Calculations on TaNiSi (No. 216) with WC yield a lowest Γ-point phonon frequency excluding acoustic modes (imaginary reported as negative) of 238.2 cm⁻¹.